Calculated properties

With DFT-LDA, we obtain for the (010) facet of Cu$_{3}$AsSe$_{4}$ (Pmn2$_{1}$) (film thickness 13.4 Å) a work function of 5.43 eV.
With MVS, we obtain for the (001) facet of VMo$_{2}$ (I4/mmm) (film thickness 4.6 Å) (remark: doubtful) a work function of 3.91 eV.
With r2SCAN meta-GGA, we obtain for the (100) facet of VPd$_{5}$Au$_{2}$ (I4/mmm) (film thickness 7.9 Å) (remark: doubtful) a work function of 4.98 eV.
Calculations on the (100) facet of NbWB (Cmcm) (film thickness 4.9 Å) with HSE06 hybrid DFT yield a work function of 4.02 eV.
Calculations on an isolated sheet of WReSSe$_{3}$ (Pmn2$_{1}$) (1L) with HSE06+D3(BJ) (remark: doubtful: the cells may differ in a second way, such as a distortion that only some of them made, so their differences needn't come from the stated change) yield a work function of 4.41 eV.
Calculations on the (10$\bar{1}$0) facet of Ni$_{5}$Al (P$\bar{6}$2m) (film thickness 7.4 Å) with HSE06 hybrid DFT yield a work function of 4.28 eV.
Calculations on the (110) facet of Mg$_{3}$La$_{4}$Y (P4/mmm) (film thickness 8.2 Å) with vdW-DF-cx yield a work function of 2.34 eV.
Calculations on the (11$\bar{2}$0) facet of SrAuAg (P$\bar{6}$m2) (film thickness 9.4 Å) with HSE06 hybrid DFT yield a work function of 3.27 eV.
Calculations on the (111) facet of Cu$_{3}$Sn (Pm$\bar{3}$m) (film thickness 6.6 Å) with DFT (PBEsol) (remark: doubtful) yield a work function of 4.61 eV.
Calculations on the (010) facet of La$_{6}$PtZn$_{5}$ (Cmmm) (film thickness 7.8 Å) with HSE06 hybrid DFT yield a work function of 3.10 eV.
With r2SCAN meta-GGA, we obtain for the (010) facet of Ag$_{2}$CuAl$_{4}$ (Imm2) (film thickness 9.6 Å) (remark: doubtful: the cell's symmetry or starting geometry may have kept it from a lower structure) a work function of 4.39 eV.
Calculations on the (110) facet of YRhPdZn (F$\bar{4}$3m) (film thickness 11.4 Å) with r2SCAN+D3(BJ)-ATM yield a work function of 3.60 eV.
With r2SCAN meta-GGA, we obtain for the (10$\bar{1}$0) facet of Y$_{3}$Au$_{2}$Ag$_{3}$ (P$\bar{6}$2m) (film thickness 12.8 Å) a work function of 3.50 eV.
Calculations on the (100) facet of TaAu$_{5}$ (C2/m) (film thickness 6.0 Å) with HSE06 hybrid DFT yield a work function of 4.30 eV.
Calculations on a (0001)-oriented film of Mg$_{2}$Sc$_{3}$Pd$_{4}$ (~9 Å thick, indexed on the ordered crystal's axes, outermost Sc replaced by Y) with SOGGA yield a work function of 2.55 eV.
With r2SCAN meta-GGA, we obtain for the (001) surface of V11Fe (Immm) (6.2 Å film) a work function of 4.89 eV.
Calculations on the (311) facet of Ag (metallic silver) (film thickness 12.2 Å) with r2SCAN meta-GGA yield a work function of 4.13 eV. In experiments on Ag (Fm-3m), the work function is 4.7 eV (mean of literature values).
With r2SCAN meta-GGA, we obtain for the (110) facet of Hf$_{2}$Au$_{3}$ (I4/mmm) (film thickness 9.8 Å) a work function of 4.44 eV.
With r2SCAN meta-GGA, we obtain for the (100) facet of Nb$_{6}$NiCu (I4/mmm) (film thickness 9.3 Å) a work function of 4.40 eV.
Calculations on an isolated sheet of TaGeTe$_{4}$ (Cmc2$_{1}$) (2-layer-thick film) with r2SCAN+D3(BJ) yield a work function of 4.57 eV.
Calculations on the (10$\bar{1}$0) facet of ScPtNiGa (P6$_{3}$mc) (film thickness 7.2 Å) with r2SCAN+rVV10 yield a work function of 4.04 eV.
With r2SCAN meta-GGA, we obtain for N substituting for S (site 1 of 3) in a sheet of TaWS3Se (1 in 18) (remark: doubtful) a work function of 5.70 eV.
With DFT (PBEsol), we obtain for the (110) facet of Co$_{3}$Pt$_{5}$ (P4/mmm) (film thickness 3.8 Å) a work function of 5.48 eV.
With r2SCAN meta-GGA, we obtain for the (100) facet of Zr$_{2}$Al$_{3}$ (Fdd2) (film thickness 9.6 Å) a work function of 3.88 eV.
With DFT-LDA, we obtain for the (100) facet of In$_{3}$BiTe$_{4}$ (I4/mmm) (film thickness 6.2 Å) (remark: doubtful) a work function of 4.56 eV.
Calculations on a (110)-oriented film of Ti$_{3}$Te$_{4}$ (roughly 7 Å in thickness, outermost Te sites occupied by Se) with DFT-LDA (remark: doubtful) yield a work function of 4.72 eV.
Calculations on the (010) facet of Pt$_{3}$Si (C2/m) (film thickness 11.7 Å) with r2SCAN meta-GGA yield a work function of 5.16 eV.
With r2SCAN meta-GGA, we obtain for a (110)-oriented film of ThSb (thorium monoantimonide) (thickness ≈ 11 Å) a work function of 3.48 eV.
Calculations on the (010) surface of Pd2NiTe6 (C2/m) (4.0 Å film) with DFT (PBEsol) yield a work function of 4.84 eV.
With r2SCAN+rVV10, we obtain for the (110) facet of half-Heusler TiNiGe (F$\bar{4}$3m) (film thickness 5.9 Å) a work function of 4.34 eV.
Calculations on the (010) facet of Au$_{5}$Zn$_{2}$Al$_{2}$ (C2/m) (film thickness 8.7 Å) with BLYP yield a work function of 4.10 eV.
Calculations on the (11$\bar{2}$0) facet of SrLaAg$_{2}$Ge$_{2}$ (P$\bar{3}$m1) (film thickness 6.8 Å) with r2SCAN meta-GGA yield a work function of 3.73 eV.